Computed values

Compound, Case, Functional, Remark, Result
amorphous Al2O3 surface with an OH density of 7.2 nm⁻², "HfCl4 adsorbed on a full inhibitor layer of acetylacetone (enol) (bound by Hacac + OH* → C5H7O2* + H2O; 3.6 per nm²), 1.11 nm² surface unit cell", transition-state theory on optB88-vdW//r²SCAN+rVV10, not checked against measurements; one patch of a glass that a learned potential made; the slab has a lower form; with estimated vibrations, Arrhenius E_des for intact molecular desorption at 250 °C 1.61 eV; log10 k_des (k_des in s⁻¹) for desorption of the intact molecule at 150 °C -2.2; log10 k_des (k_des in s⁻¹) for desorption of the intact molecule at 250 °C 1.5; log10 k_des (k_des in s⁻¹) for desorption of the intact molecule at 350 °C 4.0
clean Ru(0001) surface, "MoCl5 adsorbed on a full inhibitor layer of (dimethylamino)trimethylsilane (bound by SiMe3(NMe2) → SiC5H14N* + ½ H2; 1.9 per nm²), less one molecule per cell,, 1.57 nm² surface unit cell", transition-state theory on rev-vdW-DF2//r²SCAN+rVV10, not checked against measurements; with estimated vibrations, Arrhenius E_des for intact molecular desorption at 400 °C 5.30 eV; log10 k_des (k_des in s⁻¹) for desorption of the intact molecule at 250 °C -32.5; log10 k_des (k_des in s⁻¹) for desorption of the intact molecule at 400 °C -21.1; log10 k_des (k_des in s⁻¹) for desorption of the intact molecule at 550 °C -13.9
amorphous Si3N4 with 4.3 NH2 and 4.3 NH per nm², "tetrakis(dimethylamido)titanium adsorbed, 1.16 nm² cell", transition-state theory on HSE06-D3(BJ)//r²SCAN+rVV10, not checked against measurements; one patch of a glass that a learned potential made; the slab has a lower form, Arrhenius E_des for intact molecular desorption at 250 °C 0.94 eV; log10 k_des (k_des in s⁻¹) for desorption of the intact molecule at 150 °C 7.2; log10 k_des (k_des in s⁻¹) for desorption of the intact molecule at 250 °C 9.3; log10 k_des (k_des in s⁻¹) for desorption of the intact molecule at 350 °C 10.8; log10 k_des (k_des in s⁻¹) for desorption of the intact molecule at 450 °C 11.8
clean W(110) surface, "acetic acid adsorbed, 1.13 nm² surface unit cell", transition-state theory on r²SCAN+rVV10, the adsorbed molecule has a nearly broken bond, "Arrhenius E_des for intact molecular desorption at 250 °C 2.08 eV; log₁₀ of the Arrhenius prefactor for desorption of the intact molecule, in s⁻¹, at 250 °C 18.9; log10 k_des (k_des in s⁻¹) for desorption of the intact molecule at 150 °C -5.9; log10 k_des (k_des in s⁻¹) for desorption of the intact molecule at 250 °C -1.2; log10 k_des (k_des in s⁻¹) for desorption of the intact molecule at 350 °C 2.0; log10 k_des (k_des in s⁻¹) for desorption of the intact molecule at 450 °C 4.3"